First-principles data

[r²SCAN] the Σ13 (52-70)[0001] symmetric tilt grain boundary in hcp Ru: shortest Ru–Ru interatomic distance = 2.19 Å